Calculated properties

Cl₃F₃Fr₂GaNa (Fmm2, no. 42) / DFT (PBEsol) / atomic volume: 24 Å^3/atom